1. 4H-SiC in P6₃mc, no. 186, Si_C-B_C associate, 4H polytype, +1 charge state, C1 symmetry: RPBE at r²SCAN's lattice interatomic distance d_B–Si from the defect B, averaged over 3 adjacent Si atoms 1.940 Å
2. diamond cubic Si in Fd3̄m, no. 227, In_Si-B_Si associate, q = -1, C3v: RPBE at r²SCAN's lattice mean bond length d_B–Si from the defect B to its 3 nearest Si atoms (64-atom host supercell, 1×1×1 k-mesh) 2.037 Å